Compound, Symmetry, Method, Remark, net magnetic moment μ [μB/atom]
BeTa₂SiO₈, "I-4m2, tetragonal", HSE06, -, 0.00
Na₂Sb₅O₁₂, "R3, rhombohedral", r²SCAN, -, 0.00
Nb2In7N, R-3m, PBEsol, -, 0.00
ScMgB4, P6/mmm, r²SCAN, -, 0.00
Cd2P2Se6, R-3, rev-vdW-DF2, -, 0.00
Ba₂La₂HfTi₃O₁₀N₂, "P1, triclinic", r²SCAN, -, 0.00
Y2CoIrH12, R-3m, r²SCAN, -, 0.00
Sr₂MgCdSn₄O₁₂, "R3, rhombohedral", HSE06, -, 0.00
Hg₂TeI₂, "P2₁3, cubic", r²SCAN+rVV10, -, 0.00
Ca₂Ir₃In, "R-3m, rhombohedral", r²SCAN, the magnetic order is undecided, 0.12
MnPdPt₂O₆, "P2/m, monoclinic", r²SCAN+U, -, 0.00
AgHg₂InS₄, "I-42m, tetragonal", r²SCAN+rVV10, -, 0.00
nickel tantalate, "Pbcn, orthorhombic", r²SCAN+U, -, 0.00
SrMg(TeO₃)₂, "P2₁/c, monoclinic", r²SCAN, -, 0.00
Na₄SrBi₂, "R-3m, rhombohedral", HSE06+D3, -, 0.00
NaSi2, P-3m1, optB86b-vdW, -, 0.00